Simulation summary

Within r2SCAN, the (11-20) facet of hexagonal Ca2Co12P7 (space group P-6, hexagonal) (CoP-terminated, with P beneath and, on the other side, Co-terminated, with Ca2P beneath) is found to have a mean surface energy of 1.95 J/m² and a mean tensile surface stress averaged over directions of 1.1 N/m.
The (210) facet of cubic Hg3CdTe4 (space group P-43m, cubic) (terminated by half a layer of Te, with half a layer of Hg and 2 Te beneath and, on the other side, terminated by half a layer of Hg, with half a layer of Te and HgCd beneath) was studied in r²SCAN+rVV10, where its mean surface energy equals 0.36 J/m² and its mean tensile surface stress averaged over directions equals 0.4 N/m.
The (101) facet of tetragonal DyNi2Ge2 (space group I4/mmm, tetragonal) (Dy-terminated, with Ni beneath and, on the other side, Ni-terminated, with Ge beneath) was studied in r2SCAN, where its mean surface energy equals 1.65 J/m² and its mean tensile surface stress averaged over directions equals 0.7 N/m.
The (0001) facet of hexagonal Ni2ZrSb (space group P6_3/mmc, hexagonal) (terminated by half a layer of Ni, with Sb beneath and, on the other side, terminated by half a layer of Ni, with Zr beneath) was studied in r2SCAN, where its mean surface energy equals 1.93 J/m² and its mean tensile surface stress averaged over directions equals 1.3 N/m.
The (001) facet of orthorhombic Ca4PdGa3 (space group Pmm2, orthorhombic) (Ca-terminated, with Ga, Ga, Ca and Ca beneath and, on the other side, Ca-terminated, with Pd beneath) was studied in r2SCAN, where its mean surface energy equals 0.52 J/m² and its mean tensile surface stress averaged over directions equals 0.8 N/m.
The (001) facet of tetragonal HfTaC2 (space group P4/mmm, tetragonal) (TaC-terminated, with HfC beneath and, on the other side, HfC-terminated, with TaC beneath) was studied in r2SCAN, where its mean surface energy equals 1.85 J/m² and its mean tensile surface stress averaged over directions equals 3.5 N/m.
The (110) facet of cubic La4MgIr (space group F-43m, cubic) (La6Mg2Ir2-terminated, with Mg beneath and, on the other side, Mg-terminated, with 5 La beneath) was studied in r2SCAN, where its mean surface energy equals 0.87 J/m² and its mean tensile surface stress averaged over directions equals 0.6 N/m.
The (001) surface of Sc6Se2S (space group P21/c) (ending in half a plane of Se over Sc) was studied in r2SCAN, where its mean surface energy equals 1.13 J/m² and its mean tensile surface stress averaged over directions equals 0.6 N/m.
The (101) surface of TmNi2B2C (space group I4/mmm) (ending in Tm over Ni and, on the other side, ending in Ni over B) was studied in r2SCAN, where its mean surface energy equals 2.52 J/m² and its mean tensile surface stress averaged over directions equals 1.0 N/m.
The (100) surface of Mg3Au2Sn (space group P4/mmm) (ending in 2 Au (out of Au2Sn) over 3 Mg and, on the other side, ending in Sn (out of Au2Sn) over 3 Mg) was studied in r2SCAN, where its mean surface energy equals 0.91 J/m² and its mean tensile surface stress averaged over directions equals 0.8 N/m.
Within r2SCAN, the (101) facet of orthorhombic Cu2TiS4 (space group Imma, orthorhombic) (terminated by half a layer of S, with Cu beneath and, on the other side, terminated by half a layer of S, with S beneath) is found to have a mean surface energy of 0.61 J/m² and a mean tensile surface stress averaged over directions of 0.3 N/m.
Within r2SCAN, the (111) facet of orthorhombic CaPd3P (space group Aea2, orthorhombic) (P-terminated, with P and Ca2Pd3 beneath and, on the other side, Ca2Pd2-terminated, with Pd beneath) is found to have a mean surface energy of 1.20 J/m² and a mean tensile surface stress averaged over directions of 1.2 N/m.
The (103) facet of tetragonal CaLaSn (space group I4/mmm, tetragonal) (Ca-terminated, with La beneath and, on the other side, La-terminated, with Sn beneath) was studied in r2SCAN, where its mean surface energy equals 0.99 J/m² and its mean tensile surface stress averaged over directions equals 0.4 N/m.
The (101) facet of tetragonal Ag2InGaSe4 (space group I-4, tetragonal) (Se-terminated, with In beneath and, on the other side, Ag-terminated, with Se and Ag beneath) was studied in r²SCAN+rVV10, where its mean surface energy equals 0.48 J/m² and its mean tensile surface stress averaged over directions equals 0.1 N/m.
The (110) facet of cubic Ba2Ru3O9 (space group I23, cubic) (O-terminated, with Ru beneath and, on the other side, O-terminated, with O and BaRuO4 beneath) was studied in r2SCAN, where its mean surface energy equals 0.93 J/m² and its mean tensile surface stress averaged over directions equals 0.3 N/m.
Within r2SCAN, the (100) facet of skutterudite SrRu4Sb12 (terminated by 4 Sb, with 4 Ru beneath and, on the other side, SrSb4-terminated, with 4 Sb beneath) is found to have a mean surface energy of 0.85 J/m² and a mean tensile surface stress averaged over directions of -0.1 N/m.
Within r2SCAN, the (10-10) facet of ε-NiIn (space group P6/mmm, hexagonal) (In-terminated, with 2 Ni beneath and, on the other side, NiIn-terminated, with In beneath) is found to have a mean surface energy of 1.36 J/m² and a mean tensile surface stress averaged over directions of 0.5 N/m.
Within r2SCAN, the (0001) surface of Ba3Mn2WO9 (space group P-3m1) (ending in half a plane of Mn over BaO3 and, on the other side, ending in half a plane of Mn over Ba) is found to have a mean surface energy of 1.16 J/m² and a mean tensile surface stress averaged over directions of -0.7 N/m.
Within r2SCAN, the (110) facet of antiperovskite Ce3AlC (CeAlC-terminated, with 2 Ce beneath and, on the other side, terminated by 2 Ce, with CeAlC beneath) is found to have a mean surface energy of 1.19 J/m² and a mean tensile surface stress averaged over directions of 1.2 N/m.
Within r2SCAN, the (011) facet of orthorhombic BaAg2GaSn (space group Imm2, orthorhombic) (terminated by half a layer of Ba, with Ag beneath and, on the other side, terminated by half a layer of Ba, with Sn beneath) is found to have a mean surface energy of 0.79 J/m² and a mean tensile surface stress averaged over directions of 0.7 N/m.
The (001) facet of orthorhombic Mg5Se4S (space group Immm, orthorhombic) (terminated by half a layer of MgSe, with MgSe beneath and, on the other side, terminated by half a layer of MgSe, with Se beneath) was studied in r2SCAN, where its mean surface energy equals 0.61 J/m² and its mean tensile surface stress averaged over directions equals 0.8 N/m.
Within r2SCAN, the (001) facet of tetragonal EuPd2Si2 (space group I4/mmm, tetragonal) (Eu-terminated, with Si beneath and, on the other side, Si-terminated, with 2 Pd beneath) is found to have a mean surface energy of 1.38 J/m² and a mean tensile surface stress averaged over directions of 0.3 N/m.
Within r2SCAN, the (110) facet of C15 CaNi2 (CaNi-terminated, with Ni beneath and, on the other side, Ni-terminated, with CaNi beneath) is found to have a mean surface energy of 1.42 J/m² and a mean tensile surface stress averaged over directions of 0.5 N/m.
Within r²SCAN+rVV10, the (101) facet of tetragonal Hg4CdTeSe4 (space group I-4m2, tetragonal) (Hg-terminated, with Se and Cd beneath and, on the other side, Se-terminated, with Hg and Se beneath) is found to have a mean surface energy of 0.36 J/m² and a mean tensile surface stress averaged over directions of 0.3 N/m.